DFT results

## one extra Co atom in phosphosilicate glass whose P:Si atomic ratio is 1:8, charge state q = +1, lowest-energy site per supercell, averaged over supercells
r2SCAN results
remark: this method missed its lab check; the glass is a bond-switching model
distance from Co to its nearest atom: 1.96 Å